Calculated properties

Within r2SCAN+rVV10, MeSO3H adsorbed on amorphous HfO2 with 6.7 OH per nm² (non-dissociative adsorption, θ = 0.84 nm⁻²) (remark: one small patch, and a learned potential made the glass; at best metastable, as a reacted form is lower in r2SCAN+rVV10) is found to have a deformation energy of the surface of 0.24 eV, a deformation energy of the adsorbate of 0.31 eV, an interaction energy of the deformed adsorbate and surface of -1.76 eV and a nonlocal dispersion term of the adsorption energy of -0.39 eV. atomic oxygen on clean a-Al2O3 (coverage of 0.90 nm⁻²) was studied in r2SCAN+rVV10 (remark: one small patch, and a learned potential made the glass), where its deformation energy of the surface equals 0.66 eV, its interaction energy of the deformed adsorbate and surface equals -2.94 eV, its nonlocal dispersion term of the adsorption energy equals -0.05 eV, its zero-point energy change on adsorption equals 0.08 eV and its highest harmonic wavenumber of the adsorbate equals 923 cm-1. Within r2SCAN+rVV10, NEt3 adsorbed on α-cristobalite SiO2(101) with 2.4 OSiMe3 and 2.4 OH per nm² (coverage 0.61 per nm², intact) (remark: distant slab atoms move, so it may depend on the cell's size; one of several forms of this termination) is found to have a deformation energy of the surface of 0.68 eV, a deformation energy of the adsorbate of 0.12 eV, an interaction energy of the deformed adsorbate and surface of -1.42 eV and a nonlocal dispersion term of the adsorption energy of -0.68 eV. tricarbonyl(1,3-cyclohexadiene)ruthenium adsorbed on Ru(0001), with a quarter layer of O in hcp hollows (2×2) (non-dissociative adsorption, θ = 0.99 nm⁻²) was studied in r2SCAN+rVV10, where its deformation energy of the surface equals 0.93 eV, its deformation energy of the adsorbate equals 2.54 eV, its interaction energy of the deformed adsorbate and surface equals -7.28 eV and its nonlocal dispersion term of the adsorption energy equals -1.19 eV.